At the PBEsol level, Ge2C3 [C2/m] shows an average volume per atom of 10.7 A^3/atom.

According to PET-OMat-S (machine-learned potential), MgNb2Si2 [P4/mbm] has an average volume per atom of 16.2 A^3/atom.

According to PET-OMat-S (machine-learned potential), Sr2Rh3Mg [R-3m] has an average volume per atom of 20.6 A^3/atom.

At the r²SCAN+rVV10 level, CsPbInCl6 [P312] (-0.8% uniaxial strain along [11-20]) shows an average volume per atom of 35.8 A^3/atom.

At the PBEsol+D3(BJ) level, GaAl2As2Sb [Imm2] (+2.4% biaxial strain in the (010) plane) shows an average volume per atom of 25.3 A^3/atom.

At the r2SCAN level, LiTlHfF6 [P312] shows an average volume per atom of 17.0 A^3/atom.

At the LDA level, Mg3Zn2S3Se2 [R3m] shows an average volume per atom of 22.2 A^3/atom.

At the PET-MAD-S 1.6 (machine-learned potential) level, LiNa2BiBr6 [R3] shows an average volume per atom of 31.2 A^3/atom.

At the PET-OMat-S (machine-learned potential) level, CaIn2SnO6 [R3] (at 6 GPa) shows an average volume per atom of 13.0 A^3/atom.

According to HSE06, MgCdZnSe3 [Cm] has an average volume per atom of 26.1 A^3/atom.

At the HSE06 level, Sc4Zr [I4/m] shows an average volume per atom of 24.8 A^3/atom.

According to SevenNet-l3i5 (machine-learned potential), Li2AlGaI8 [C2] (+1.5% uniaxial strain along [001]) has an average volume per atom of 44.9 A^3/atom.